Calculated properties

Formula	Space group	Theory	Atomic volume [Å³ per atom]
triclinic C24H10F24N10Ir2	P-1	rVV10	12